CH3O(ads) → CH3(ads) + O(ads) on Si-terminated NiSi2(111) was studied in harmonic transition-state theory on RPBE//rev-vdW-DF2, where its base-10 logarithm of the forward reaction rate constant in s⁻¹ at 200 °C equals -10.4, its base-10 logarithm of the forward reaction rate constant in s⁻¹ at 300 °C equals -6.2, its base-10 logarithm of the forward reaction rate constant in s⁻¹ at 400 °C equals -3.2 and its log10 of the backward rate constant in site⁻¹ s⁻¹ at 300 °C and unit coverages equals -9.1.
The reaction Ru(tmm)(CO)3 → Ru(tmm)(CO)2* + CO (Ru(tmm)(CO)3 = tricarbonyl(trimethylenemethane)ruthenium) at a full inhibitor layer of acetylacetone (enol) (bound by Hacac + OH* → C5H7O2* + H2O; 2.0 per nm²) on amorphous TiO2 with 4.1 OH per 100 Å² of surface (1.46 nm² of surface per supercell) was studied in rev-vdW-DF2//r²SCAN+rVV10 (remark: not checked against measurements; one patch of a glass that a learned potential made), where its E(adsorbed products) − E(separated reactants) equals 0.66 eV and its ΔEr for non-interacting reactants going to non-interacting products equals 0.85 eV.